{"compound": "gaseous AsOBr", "system": "name: bromooxoarsenic", "method": "binary-encounter-Bethe (BEB) theory on Hartree-Fock orbitals with an ωB97M-V threshold", "remark": "not checked against measurements", "peak electron-impact TICS [Å²]": 8.36, "electron energy at the ionization cross section maximum [eV]": 70}
{"compound": "gaseous SiMe3(OiPr)", "system": "name: isopropoxytrimethylsilane", "method": "binary-encounter-Bethe (BEB) theory on Hartree-Fock orbitals with an ωB97M-V threshold", "remark": "not checked against measurements", "peak electron-impact TICS [Å²]": 20.8, "electron energy at the ionization cross section maximum [eV]": 76}
{"compound": "gaseous SiMe2Ph", "system": "name: dimethyl(phenyl)silicon", "method": "binary-encounter-Bethe (BEB) theory on Hartree-Fock orbitals with an ωB97M-V threshold", "remark": "not checked against measurements", "peak electron-impact TICS [Å²]": 21.7, "electron energy at the ionization cross section maximum [eV]": 70}
{"compound": "gaseous ZnH(OtBu)", "system": "name: (tert-butoxo)hydridozinc", "method": "binary-encounter-Bethe (BEB) theory on Hartree-Fock orbitals with an ωB97M-V threshold", "remark": "not checked against measurements", "peak electron-impact TICS [Å²]": 15.1, "electron energy at the ionization cross section maximum [eV]": 82}
{"compound": "gaseous Ti(SH)2", "system": "name: bis(sulfanyl)titanium", "method": "binary-encounter-Bethe (BEB) theory on Hartree-Fock orbitals with an ωB97M-V threshold", "remark": "not checked against measurements; Hartree-Fock's electronic state may differ from DFT's", "peak electron-impact TICS [Å²]": 12.2, "electron energy at the ionization cross section maximum [eV]": 62}
{"compound": "gaseous Ta(SiCl3)Cl4", "system": "name: tetrachloro(trichlorosilyl)tantalum", "method": "binary-encounter-Bethe (BEB) theory on Hartree-Fock orbitals with an ωB97M-V threshold", "remark": "not checked against measurements; Hartree-Fock's electronic state may differ from DFT's", "peak electron-impact TICS [Å²]": 26.3, "electron energy at the ionization cross section maximum [eV]": 72}
{"compound": "gaseous GeH(NMe2)2", "system": "name: bis(dimethylamido)hydridogermanium", "method": "binary-encounter-Bethe (BEB) theory on Hartree-Fock orbitals with an ωB97M-V threshold", "remark": "not checked against measurements", "peak electron-impact TICS [Å²]": 19.2, "electron energy at the ionization cross section maximum [eV]": 73}
{"compound": "gaseous Mo(iPr)F5", "system": "name: pentafluoro(isopropyl)molybdenum", "method": "binary-encounter-Bethe (BEB) theory on Hartree-Fock orbitals with an ωB97M-V threshold", "remark": "not checked against measurements; Hartree-Fock's electronic state may differ from DFT's", "peak electron-impact TICS [Å²]": 14.9, "electron energy at the ionization cross section maximum [eV]": 104}